DFT results

Q: What does DFT (PBEsol) give for Ru3Pt (space group Imm2)?
A: The volume is 14 Å³/atom.

Q: What does DFT (PBEsol) give for SrAcFeO$_4$ (space group I4mm) (spins 120° spiral)?
A: The computed band gap is 0.0 eV.

Q: What does r2SCAN meta-GGA give for ZrTa$_2$Fe$_3$ (space group P4/mmm)?
A: The computed band gap is 0.0 eV.

Q: What does rVV10 give for C5H13Cl3N2Cd (space group P21)?
A: The mean electron mass is 1.25 m_e.